crystal; theory; remark; activation energy relative to the separately adsorbed reactants [eV]
reaction Mo(C6H6)* + O* → Mo(cyclo[CCHCHCHCHCH])* + OH* on Mo(321); optB88-vdW//rev-vdW-DF2; "the same calculation in rev-vdW-DF2 missed its lab check; the barrier may be far too high, as the path may not begin at the reactant's lowest pose"; 1.43
the reaction cyclo[C(CH2CH2)CH(O)CHCHCHCH]* + O* → cyclo[C(CHCH2)CH(O)CHCHCHCH]* + OH* on Ru(10-15); r2SCAN+rVV10//rev-vdW-DF2; "the same calculation in rev-vdW-DF2 missed its lab check; a lower path, on which other bonds change too, may exist"; 1.78
the reaction CH2CC* + O* → CHCC* + OH* on Rh(211); rev-vdW-DF2; this method missed its lab check; 1.26